[r²SCAN] ZrGa2 (space group I41/amd): net moment = 0.0 μB per atom
[a learned potential, on a structure that the potential relaxed and DFT didn't] Ru3PbSi2 (space group I4/mmm, tetragonal): volume by a learned potential, on a structure that it relaxed and DFT didn't = 15.20 Å³ per atom, formation energy by a learned potential, on a structure that it relaxed and DFT didn't = -0.209 eV per atom, energy above rivals by a learned potential, on a structure that it relaxed and DFT didn't = 228 meV per atom
[r2SCAN+U] TlNi15CrSi7O32 (space group R3m, rhombohedral): bulk modulus = 211 GPa
[r²SCAN] Fe4GaB4 (space group P-4m2): volume = 9 Å³ per atom
[r²SCAN] Hf3SiC2 (space group P63/mmc), (10-10) surface: surface energy = 2.1 J/m²
[r²SCAN] Mn2Fe3Ge3 (space group P63/mmc, hexagonal): volume = 13 Å³ per atom
[r²SCAN] Ti3AgAu2Al3 (space group Cmcm, orthorhombic), (312) facet: work function = 4.3 eV
[r²SCAN] Mo9Pd2Pt (space group C2/m), (001) surface, slab: large: adsorption energy of H2O by r2SCAN = -0.36 eV
[r²SCAN] Cu3Mo2O9 (space group Pnma), (103) surface: surface energy = 0.4 J/m²
[r²SCAN] Ti8C7 (space group P4332, cubic): energy of formation = -1.0 eV per atom
[r²SCAN] LuScAs2 (space group R-3m, rhombohedral): shear modulus = 62 GPa, Young's modulus = 151 GPa
[HSE06] Lu8O11 (space group Cc, monoclinic): calculated least direct gap = 2.08 eV